{"compound": "TiBr4(ads) on Al3Ti(110) (Al-term., 7.1 CH3/nm² preadsorbed)", "system": "A = 1.4 nm²", "method": "rev-vdW-DF2", "remark": "an adsorbed state may be short-lived; the layer has a lower arrangement that the search missed; the search may have missed a lower arrangement of the layer; the layer is metastable", "adsorption-induced work function shift Δφ [eV]": 0.15, "highest-frequency harmonic mode of the adsorbate [cm-1]": 383}